DFT results

transition-state theory on r2SCAN+rVV10 gives one N2 molecule in MgSiO₃ in the amorphous state (remark: not checked against measurements; a learned potential made the glass; uncertain by an order of magnitude or more; a real film may be far more permeable; in some cells a lower path may be missing, or the top is approximate, as no saddle converged, or counted from a lower form of the glass, or one of the path's saddles is unconfirmed, so the barrier may be too low) a log10 of the permeability in mol/(m s Pa) (dilute gas, 25 °C, median over 5 cells) of -67.4, a log10 of the permeability in mol/(m s Pa) (dilute gas, 200 °C, median over 5 cells) of -48.3, a log10 of the permeability in mol/(m s Pa) (dilute gas, 400 °C, median over 5 cells) of -38.6 and a log10 of the permeability in mol/(m s Pa) (dilute gas, 900 °C, median over 5 cells) of -28.7. r2SCAN predicts that Ta substituting for Al in trigonal Al₃Ni₂ (P3̄m1, no. 164) (the lowest of the inequivalent sites, rich limits set by the pure elements or spontaneous vacancies, ignoring other compounds) (remark: not checked against measurements) has a solution energy (Ni-rich, Ta from bulk Ta) of 0.52 eV and a solution energy (Al-rich, Ta from bulk Ta) of 1.58 eV. r2SCAN+rVV10 predicts that the band of the Si-O stretch of OH bonded to Si (3 modes per cell) at the reacting site before the step O-H* + HfCl4 → O-HfCl3* + HCl on β-Si₃N₄(0001) with surface densities of 6.0 nm⁻² for OH and 6.0 nm⁻² for NH (1.5 nm² cell) (remark: not checked against measurements) has an infrared intensity (per cell, field normal to the surface) of 100 km/mol. HSE06 on r2SCAN geometries predicts that a Ga atom (bonded to 4 O; 2.53 Å from the defect) at interstitial H (charge -1; as H on metal; nearest metals Ga at 1.6 Å, Ga at 2.0 Å, Ga at 2.5 Å, Ga at 3.1 Å and Zn at 3.4 Å) in a-GaZnO (Ga:Zn = 2:1) (remark: such values missed their lab check; a learned potential made the glass; usually not the lowest form at this charge; the sign means little, as η is near 1) has a quadrupole coupling C_Q of ⁷¹Ga of 13.4 MHz. r2SCAN on HSE06 geometries predicts that the complex formed by C substituting for O and Ta substituting for Hf in m-hafnium oxide (charge 0, spin 1/2, on the O site with 4 Hf at a mean 2.20 Å, about C1 symmetry, nucleus: O with 3 Hf at 2.14 to 2.24 Å and 1 Ta at 2.22 Å, 2.53 Å from the atom with the most spin) (remark: this charge is never the stable one) has a quadrupole coupling eQVzz/h of ¹⁷O of -1.45 MHz and a net spin on the atom (in its Voronoi cell) of 0.062 electrons. optB88-vdW//rev-vdW-DF2 gives the bond-breaking step N₂H₄* → NH₂NH* + hydrogen adatom on molybdenum (321) with a preadsorbed C₆H₆ density of 1.2 nm⁻² (1.67 nm² cell) (remark: the same calculation in rev-vdW-DF2 missed its lab check on clean surfaces' barriers; the clean surface's cell may differ in width) an energy of the transition state less that on the clean surface, both relative to the gas of 0.02 eV. PBEsol predicts that tetragonal zirconium trialuminide (I4/mmm, no. 139) (D023 structure, in tension along [001], other stresses relaxed) (remark: past the first instability in r2SCAN) has a true tensile stress (at 15% tensile strain) of 20.3 GPa, a true tensile stress (at 17.5% tensile strain) of 21.2 GPa, a true tensile stress (at 18.8% tensile strain) of 21.3 GPa, a true tensile stress (at 20% tensile strain) of 21.2 GPa and a true tensile stress (at 22.5% tensile strain) of 19.4 GPa. r2SCAN gives Pd substituting for Hf in ordered Hf₀.₅Zr₀.₅O₂ (Cmmm, no. 65) a Bader charge of the Pd atom (defect charge 0) of 1.56 e, a Bader charge of the Pd atom (defect charge -1) of 1.35 e, a Bader charge of the Pd atom (defect charge -2) of 1.13 e, a Bader charge of the Pd atom (defect charge -3) of 0.70 e and a Bader charge of the Pd atom (defect charge -4) of 0.12 e. r2SCAN gives a free-standing 1 nm diameter [0001] nanowire of Re (P63/mmc) (24 atoms per repeat) (remark: this method missed its lab check on elements' work functions) a work function of 4.46 eV. RPBE on r2SCAN geometries predicts that vacancy-mediated Zn diffusion in trigonal tantalum hemicarbide (P3̄m1, no. 164) (on Ta's site, paired with a vacancy of Ta) (remark: the same calculation in r2SCAN missed its lab check) has an activation energy of diffusion at a fixed vacancy concentration of 2.69 eV. HSE06 on r2SCAN+rVV10 geometries gives 2H-stacked MoS₂ (P63/mmc) in which zirconium substitutes for 4.17% of the molybdenum atoms (impurity density 7.7×10²⁰ cm⁻³) (bulk layered crystal, periodic array of neutral dopants, at the undoped r2SCAN+rVV10 lattice, no spin-orbit coupling) (remark: not checked against measurements) a calculated band gap of the undoped host of 1.489 eV and a calculated gap between the doped cell's filled and empty bands (at the sampled k-points) of 0.333 eV. HISS + one-dimensional multiphonon theory with HSE06 coupling predicts that the complex formed by N substituting for O and a missing Ga atom in beta-gallium oxide (on the Ga site with 4 O neighbours at a mean 1.84 Å and the O site with 3 Ga neighbours at a mean 1.91 Å, net spin 1 μB at charge +3 and 0 μB at charge +2, in a metastable form at charge +2) (remark: one charge is never the lowest (negative U); the same atoms are lower as another defect; it has rearranged away from the named sites; near or past the s-wave limit, so it only shows fast capture; such values missed their lab check badly, and real capture can be far faster) has a direct multiphonon capture cross-section at 300 K (electron capture at charge +3) of 4e-13 cm². HSE06 predicts that Be on Y's site in YAl3N4 (Cm) (an ordered alloy) has a distance from the Be atom to its nearest neighbour, N (charge +1) of 1.75 Å, a displacement of the Be atom from the lattice site (charge +1) of 0.36 Å, a distance from the Be atom to its nearest neighbour, N (charge -1) of 1.77 Å and a displacement of the Be atom from the lattice site (charge -1) of 0.07 Å. RPBE//rev-vdW-DF2 predicts that Hf(NH)Cl₂* dissociation to HfNCl₂* + H* on the HfN(100) surface exposing both Hf and N (remark: the barrier may be too low, as DFT didn't follow the whole path) has an activation barrier from the adsorbed reactant of 1.03 eV. r2SCAN+rVV10 on r2SCAN geometries gives interstitial Sb in amorphous SiBCN containing 8% H (Fermi level at mid-gap) (remark: not checked against measurements; the glass is a bond-switching model; the guest binds to a flaw of the glass in some cells; an electronic state is unsure) a most stable charge state of 0.00 e. LAK with a full core hole on r2SCAN geometries gives an O atom (neighbours Zn at 1.87 Å (which has 4 O), In at 2.04 Å (5 O), In at 2.12 Å (5 O)) in amorphous mixed oxide of indium, gallium and zinc in the atomic proportions 4:2:3 (defect-free, quenched sample 6, 1 eV broadening, energy scale calibrated to ZnO's measured peak) (remark: such values missed their lab check; a learned potential made the glass) an onset of the O K-edge absorption (where the cross-section reaches 0.25 Mb) of 531.22 eV, a centroid of the O K-edge absorption (over 528 to 548 eV) of 538.68 eV, a peak energy of the O K-edge absorption (1st of 4 peaks) of 532.8 eV, a peak energy of the O K-edge absorption (2nd of 4 peaks) of 534.9 eV, a peak energy of the O K-edge absorption (3rd of 4 peaks) of 537.2 eV and a peak energy of the O K-edge absorption (4th of 4 peaks) of 545.2 eV. r2SCAN predicts that an In atom (bonded to 5 O; to 6 O without the defect; 2.82 Å from the defect) at an O vacancy (charge 0; the missing O was bonded to 4 In; nearest metals In at 1.9 Å, In at 2.1 Å, In at 2.3 Å, In at 2.8 Å and In at 3.9 Å) in In₂O₃ in the amorphous state (remark: such values missed their lab check, which had only other elements; a learned potential made the glass; the structure isn't a minimum in HSE06; it may ionize in a larger cell) has a quadrupole coupling C_Q of ¹¹⁵In of 293 MHz and a field-gradient asymmetry η of 0.54. r2SCAN+rVV10 gives antipolar orthorhombic (Pbca) ZrO2 with N on 3.12% of the anion sites and Cl on 3.12% of the anion sites (stress-free, Zr32O60N2Cl2 cell) an effective coordination number of Zr of 6.7, a mean bond length of Zr of 2.156 Å, an effective coordination number of O of 3.4, a mean bond length of O of 2.154 Å, an effective coordination number of N of 3.9 and a mean bond length of N of 2.119 Å. r2SCAN gives an O atom (bonded to 1 In and 2 Ga at 1.89 to 2.17 Å) in a-InGaO (In:Ga = 1:1) (defect-free, quenched sample 8) (remark: such values missed their lab check; a learned potential made the glass; the sign means little, as η is near 1) a quadrupole coupling C_Q of ¹⁷O of -4.31 MHz and a field-gradient asymmetry η of 0.92. LAK on r2SCAN geometries predicts that a Zn atom (bonded to 5 O; to 4 O without the defect; 2.41 Å from the defect) at interstitial H (charge -1; as a hydroxyl; nearest metals Zn at 2.4 Å, Zn at 2.4 Å, Zn at 2.7 Å, Zn at 2.7 Å and Zn at 3.0 Å) in a-InZnO (In:Zn = 1:5) (remark: such values missed their lab check; a learned potential made the glass; it may ionize in a larger cell; metals trap two of the electrons, and in HSE06 such forms are almost never as stable as charge +1; includes a lasting rearrangement of the glass) has a quadrupole coupling C_Q of ⁶⁷Zn of -7.5 MHz. rev-vdW-DF2 predicts that an ordered monolayer of the carboxylic acid C12H25NO2 (R-COOH → RCOO* + ½ H2, R = 11-aminoundecyl) on bare NiAl(110) (4.33 molecules per nm², 1 per cell) (remark: this kind of calculation missed its lab check; such tilts were far too large) has a tilt of the tails from the surface normal of 41 degrees. HSE06 on HSE06+D3(BJ) geometries predicts that a Hf atom (bonded to 7 O at 2.01 to 2.73 Å; 2.5 Å from the defect's centre; 5.3 Å into the amorphous HfO2 from the interface) at an O vacancy (charge +2; 5.1 Å into the amorphous HfO2 from the interface) in a stack of a-HfO₂ on monolayer MoS₂ (remark: one small model of the interface; includes a wider rearrangement of the stack) has an intrinsic-atomic-orbital (IAO) charge of Hf (ground state) of 1.51 e. LAK on r2SCAN geometries gives an O atom (bonded to 1 In, 1 Ga and 1 Zn; 3.16 Å from the defect) at an O vacancy holding one H (charge -1; as H on metal; the missing O was bonded to 2 In and 2 Zn; nearest metals In at 2.0 Å, Zn at 2.0 Å, In at 2.1 Å, Zn at 2.3 Å and Ga at 3.4 Å) in amorphous mixed oxide of indium, gallium and zinc in the atomic proportions 2:1:2 (remark: such values missed their lab check; a learned potential made the glass; it may ionize in a larger cell; metals trap two of the electrons, and in HSE06 such forms are almost never as stable as charge +1) a quadrupole coupling C_Q of ¹⁷O of 4.49 MHz. PBEsol predicts that substitutional Zn (Ta site) at the mixed-character 1/2⟨111⟩ dislocation with 71° between line and Burgers vector in cubic tantalum (Im3̄m, no. 229) (Burgers vector 1/2⟨111⟩, line along ⟨111⟩, glide plane (110), one defect per 8.5 Å of line) has a distance from Zn to its nearest atom (in the bulk) of 2.84 Å and a Löwdin charge of Zn (in the bulk) of 1.11 e.